Calculated properties

Crystal & Method & Remark & Result \\
\hline
I4/mmm OsAl2(001) on I-42d MgSiAs2(110) & r2SCAN+rVV10 & - & work of separation per unit area 1.62 J m-2; shortest distance across the interface 2.41 angstrom; interface dipole (ID) -1.06 eV \\
CuPd(110) coating on Nb2O5(111) (B-type pentoxide type) & r2SCAN+rVV10 & this method failed a lab check: a work of adhesion's change between two substrates & interface separation energy 1.08 J m-2; min(W_sep, 2γ_metal) 1.08 J m-2; equilibrium wetting angle θeq 117 degrees \\
cubic PtSn2(110) deposited on cubic LaZn(110) & r2SCAN+rVV10 & - & work of separation per unit area 1.96 J m-2; shortest distance across the interface 2.63 angstrom; contact potential difference 1.43 eV \\
Au(111) coating on ZnWO4(010) (wolframite type) & r2SCAN+rVV10 & this method failed a lab check: a work of adhesion's change between two substrates & interface separation energy 0.59 J m-2; min(W_sep, 2γ_metal) 0.59 J m-2; equilibrium wetting angle θeq 121 degrees \\
P2/c InTaO4(110) on F-43m GaSb(110) & r2SCAN+rVV10 & - & work of separation per unit area 0.77 J m-2; shortest distance across the interface 1.93 angstrom; interface dipole (ID) 0.20 eV \\
tetragonal BiOI(001) deposited on normal spinel MgIn2S4(100) & r2SCAN+rVV10 & - & work of separation per unit area 0.18 J m-2; shortest distance across the interface 3.47 angstrom; interface dipole (ID) -0.28 eV \\
trigonal Ti2O(10-10) deposited on orthorhombic SrSi6N8(100) & r2SCAN+rVV10 & this method failed a lab check: work of separation & work of separation per unit area 4.51 J m-2 \\
cubic SrTl(100) deposited on β-BaB2O4(11-20) & r2SCAN+rVV10 & this method failed a lab check: work of separation & work of separation per unit area 0.67 J m-2 \\
Cmcm Al2TiO5(010) on Cmcm Sr2Ta2O7(010) & r2SCAN+rVV10 & - & work of separation per unit area 0.47 J m-2; shortest distance across the interface 2.64 angstrom; interface dipole (ID) -0.73 eV \\
tetragonal TaRu(101) deposited on tetragonal Sr2TiO4(001) & r2SCAN+rVV10 & this method failed a lab check: work of separation & work of separation per unit area 1.79 J m-2 \\
Pm-3m SrHg(111) on Pnma GeS(100) & r2SCAN+rVV10 & this method failed a lab check: work of separation & work of separation per unit area 0.97 J m-2 \\
monoclinic Y2Si2O7(010) deposited on cubic Mg2Sn(110) & r2SCAN+rVV10 & - & work of separation per unit area 0.97 J m-2; shortest distance across the interface 1.93 angstrom; interface dipole (ID) -2.30 eV \\
Fm-3m LaTe(100) on Pc Ag2ZnSiS4(010) & r2SCAN+rVV10 & this method failed a lab check: work of separation & work of separation per unit area 0.70 J m-2 \\
Fd-3m Bi2Ru2O7(111) on Fm-3m Cu(111) & r2SCAN+rVV10 & - & work of separation per unit area 1.88 J m-2; shortest distance across the interface 2.00 angstrom; contact potential difference 0.56 eV \\
Fd-3m LaRh2(110) on Cc Cu2GeSe3(010) & r2SCAN+rVV10 & this method failed a lab check: work of separation & work of separation per unit area 2.50 J m-2 \\
Pmc21 InGaN2(100) [wurtzite (11-20)] on I4/mcm AgAuF4(100) & r2SCAN+rVV10 & - & work of separation per unit area 2.33 J m-2; shortest distance across the interface 1.82 angstrom; interface dipole (ID) -1.13 eV \\